Computed values

Within DFT-PBEsol, Fe$_{2}$Pt$_{3}$Co$_{3}$ in P4mm is found to have a magnetic moment of 1.4 μ_B/atom.
Sr$_{2}$MnCoO$_{6}$ in P4/mmm (ε$_{biax}$ = -1.6% in the (100) plane) was studied in DFT (LDA), where its atomic volume equals 10 Å^3/atom.
Within DFT-PBEsol, TiSi2O6 in C2 (-3.6% uniaxial strain along [010]) (remark: doubtful) is found to have a hole effective mass m$_{h}$* harmonically averaged over directions of 2.946 m₀.
A sheet of MoSe2 was studied in DFT-PBE (remark: without LO-TO splitting), where its highest phonon wavenumber at q = 0 (without LO–TO splitting) equals 344 cm-1.
CrO in P4$_{2}$/mmc (ε$_{biax}$ = -0.8% in the (001) plane) was studied in DFT (r2SCAN), where its cell parameter a equals 2.914 Å, its c lattice constant equals 5.407 Å, its density equals 4.918 g cm⁻³, its average nearest-neighbor distance ⟨d$_{NN}$⟩ equals 1.988 Å, its minimum distance from Cr to its nearest neighbors equals 1.988 Å and its longest Cr–neighbour distance in the first coordination sphere equals 1.988 Å.
K$_{3}$RbSeTe$_{4}$ in R3m was studied in HSE06+D3(BJ), where its calculated E$_{gap}$ equals 1.2 eV.
Within DFT-PBEsol, ordered Ge$_{0.1}$Si$_{0.9}$ in I$\bar{4}$ (remark: doubtful) is found to have an effective mass of electrons of 0.26 m₀.
Within SevenNet-l3i5+D3(BJ) (machine-learned potential), ordered Sn$_{0.5}$Si$_{0.5}$O$_{2}$ in P2$_{1}$ (under biaxial strain of +1% in the (010) plane, other dimensions fixed) is found to have an E(ε) − E(0) of 0.552 meV/atom and a mean in-plane normal stress in the tension-positive convention of 0.595 GPa.